DFT results

C28H24Co2N6O12 (P-1); r2SCAN+rVV10 shifted to the HSE06 gap; long-wavelength limit of the optical refractive index n_∞ 1.78; ε_∞ 3.15; refractive index at 589 nm 1.82; long-wavelength birefringence 0.241; Δn(589 nm) 0.266; Abbe value 23
Sc2Nb3Si4 (P21/c); DFT (r2SCAN); reflectance at 450 nm 47 %; reflectance at 550 nm 48 %; reflectance at 633 nm 50 %; reflectance at 650 nm 50 %
Ti2Ni3Ir3 (Pmmm); DFT (r2SCAN); net magnetic moment μ 0.11 μB/atom
W2Ru5SiB2 (P4/mbm); DFT (r2SCAN); calculated band-gap energy 0.00 eV
BaPbTeO6 (P312); DFT (r2SCAN); ΔE(VB1–VB2) 0.00 eV
V5Sb (Cmmm); DFT (r2SCAN); wavelength at the reflectance minimum 610 nm; reflectance at the dip 51 %
Np2Sb (P63/mmc); DFT (r2SCAN); N_6d(E_F) of Np in states/(eV·Np atom) 0.22; N_5f(E_F) of Np in states/(eV·Np atom) 1.71; N_5s(E_F) of Sb in states/(eV·Sb atom) 0.007; N_5p(E_F) of Sb in states/(eV·Sb atom) 0.47
BaNi2Zn9 (I41/amd); DFT (r2SCAN); imaginary part of the dielectric constant due to interband transitions at 3 eV 13; imaginary part of the dielectric constant due to interband transitions at 5 eV 5.3